Within transition-state theory on rev-vdW-DF2//r²SCAN+rVV10, the reaction Ru(dmbd)(CO)3 → Ru(dmbd)(CO)2* + CO (Ru(dmbd)(CO)3 = tricarbonyl(2,3-dimethylbutadiene)ruthenium) at a full inhibitor layer of butylphosphonic acid (bound by BuPO3H2 + OH* → PC4H10O3* + H2O; 3.4 per nm²) on a-SiO2 with a surface OH coverage of 4.1 per nm² (1.45 nm² slab cell, gas phase at 10 Pa) (remark: not checked against measurements; from a constrained structure, not a true saddle; one patch of a glass that a learned potential made; the slab has a lower form; with estimated vibrations) is found to have a log10 of the rate constant of the reaction from the adsorbed state in s⁻¹ (250 °C) of -38.1.